DFT results

third activated complex of the reaction in which H$_{3}$PO$_{4}$ splits the gallium–antimony bond of GaCl$_{2}$(H$_{2}$O)-SbH$_{2}$ (a cluster mimicking GaSb) in aqueous solution, 3 further explicit waters, etchant at 1 mol/L, a path on which the metal first binds the new group; at this point: Ga-O forms and Ga-Sb breaks by B3LYP-D4/C-PCM → Ga-Sb distance (bond to the leaving group) 2.710 Å, magnitude of the imaginary frequency 64 cm-1, Ga-O distance (forming bond) 2.861 Å, angle between the forming bond and the bond to the leaving group 174 degrees